First-principles data

surface reaction CH3CH_ads → CH3C_ads + H_ads on NiSi(111), Ni/Si termination by harmonic transition-state theory on rev-vdW-DF2 (remark: this method missed its lab check on barriers) => 200 °C forward rate constant, log10(k/s⁻¹) 2.7, 300 °C forward rate constant, log10(k/s⁻¹) 4.6, 400 °C forward rate constant, log10(k/s⁻¹) 5.9, log10 of the reverse rate coefficient in s⁻¹ per surface site at 300 °C, for unit coverages of the reacting species 3.8
cubic C (Fd-3m), struck C lattice atom, struck atom bonded to 4 C, 42.8 eV transferred, single event, 184 atoms per cell, 0 K, initial momentum along [-1 -0.32 -0.49], 54° off the direction to a bonded atom, C lying 2.9 Å downrange at a lateral offset of 0.4 Å by RPBE on r2SCAN geometries (remark: not checked against measurements) => excess potential energy ΔE_pot over the pristine lattice at the trajectory's highest-energy snapshot 34.16 eV
aqueous acid–base equilibrium [SbCl2(OH)(H2O)] ⇌ H⁺ + [SbCl2(OH)2]⁻ by ωB97M-V/SMD//B3LYP-D4 with 12 explicit outer waters (remark: this method missed its lab check; the method's mean absolute error on like measurements is 1.6 log units) => acid dissociation constant (pKa) at 25 °C 1.0, standard-state reaction Gibbs free energy (25 °C) 5.8 kJ mol⁻¹
the (11-25) twin boundary in WC-type WC by r²SCAN => largest interstitial site radius, taken to the nearest atomic centre rather than the atom's surface 2.02 angstrom